First-principles data

| Crystal | Space group | Case | Method | Calculated band gap [eV] | measured |
|---|---|---|---|---|---|
| Ca$_{16}$RuSi$_7$O$_{32}$ | Cm | - | r²SCAN0 | 3.7 | - |
| Pd$_3$PtBi$_4$ | Cm | - | r²SCAN | 0.0 | - |
| MgHfN$_2$ | I4$_1$/amd | - | HSE06 | 1.8 | - |
| Ba3Fe2O6 | I4/mmm | - | HSE06 | 3.0 | - |
| Y2CoRu3 | R-3m | - | r²SCAN | 0.0 | - |
| tetragonal BIT | - | - | HSE06 | 3.0 | Bi4Ti3O12 (phase not stated): band gap = 3.1 eV |
| Sc$_3$MoN$_4$ | I-43m | - | HSE06 | 1.6 | - |
| lead disulfide | I4/mcm | start: HSE06 | GW (G₀W₀@HSE06) | 0.7 | - |
| Cs$_8$AgCu$_{16}$V$_7$Se$_{32}$ | P1 | - | HSE06 | 0.3 | - |
| hafnium carbodiimide | Pbcn | - | HSE06 | 3.9 | - |
| Bi$_2$Sn$_3$Te$_6$ | R-3m | - | HSE06+D3 | 0.4 | - |
| Li$_2$CdSiO$_4$ | Pnma | - | HSE06 | 4.6 | - |
| Te$_5$O$_4$F$_{22}$ | I4$_1$/a | - | HSE06 | 5.4 | - |
| AgIn2AsSe2 | I-4m2 | - | HSE06+D3 | 0.6 | - |
| Sn$_6$SiO$_8$ | F-43m | - | HSE06 | 2.2 | - |
| Lu$_7$Pd$_2$Te$_2$ | Imm2 | - | r²SCAN | 0.0 | - |
| monoclinic NaScGe2O6 | C2/c, #15 | - | an optimally tuned hybrid with spin-orbit coupling | 6.9 | - |
| AlSe | P63/mmc | - | HSE06+D3 | 1.6 | - |
| Cd2TeO5 | C2/c | - | HSE06 | 2.3 | - |
| BeAl2O4 | Pnma | - | DD-RSH-CAM | 10.4 | band gap = 9.0 eV (approximate value) |
| Zr$_3$TiC$_4$ | R-3m | - | r²SCAN | 0.0 | - |
| Ga$_7$SbSe$_{20}$ | Cm | - | G0W0 with spin-orbit coupling | 1.6 | - |
| La$_3$BeScS$_7$ | P6$_3$ | - | evGW0 | 2.8 | - |
| Bi3Nb12SbO36 | Cm | start: r²SCAN | GW (G₀W₀@r²SCAN) | 3.6 | - |